clean Ir(111), surface Ir atom (bonded to 9 Ir, and to As of the adsorbate; 0.1 Å above the adsorbate-free surface's top heavy atom) beside reacted AsH3 (split into As (on Ir) and 3 × H (on Ir)), adsorbed at an areal density of 0.98/nm²
functional: r2SCAN+rVV10
remark: other products may be lower
smallest bonded Ir–Ir distance: 2.68 Å
max. Ir-Ir bond distance: 2.77 Å
Ir(surface)-As(adsorbate) bond distance: 2.41 Å